DFT results

crystal  space group  system  theory  remark  result
Ge2SiC  R3m  (11-20) surface, 5.3 Å film  DFT (LDA)  doubtful  N(E) within ~0.2 eV of E$_{F}$ 0.148 states/eV per atom
LiCrRu$_{2}$  Fm-3m  (110) surface plane, film 10.3 angstroms in thickness  DFT (r2SCAN)  doubtful  N(E) within ~0.2 eV of E$_{F}$ 0.886 states/eV per atom
(001)-oriented CdNiSb₄ surface  P2₁/c  6.6 Å film  DFT-PBE  doubtful  N(E) within ~0.2 eV of E$_{F}$ 0.516 states/eV per atom
CuSnO$_{2}$  P4mm  2D slab, thickness of 4 layers  PBE+D3(BJ)  doubtful  N(E) within ~0.2 eV of E$_{F}$ 0.383 states/eV per atom
ThCu$_{2}$Si$_{2}$  P4/nmm  (100) surface plane, film 4.1 angstroms in thickness  DFT-PBEsol  doubtful  N(E) within ~0.2 eV of E$_{F}$ 0.658 states/eV per atom
Ni$_{2}$InSb  Pmn2$_{1}$  -  DFT (r2SCAN)  -  N(E) within ~0.2 eV of E$_{F}$ 0.347 states/eV per atom
SrCdSi$_{3}$  I4mm  (100) surface plane, film 4.6 angstroms in thickness  DFT-PBE  doubtful  N(E) within ~0.2 eV of E$_{F}$ 0.389 states/eV per atom
iron palladium  R-3m  (11-20) surface plane, film 6.7 angstroms in thickness  DFT-PBEsol  -  N(E) within ~0.2 eV of E$_{F}$ 0.921 states/eV per atom; spin polarisation near the Fermi level -62.96 %